{"formula": "elemental tantalum (Ta)", "sg": "Im3̄m, No. 229", "case": "isolated 3.98 nm thick (110) slab, 17 ML thick", "xc": "RPBE on rescaled r2SCAN geometries", "remark": "not checked against measurements", "per-atom excess energy E_exc vs. bulk (0 K) [eV/atom]": 0.128, "(E − E_bulk)/A at 0 K (A the nominal surface area) [J/m²]": 2.22}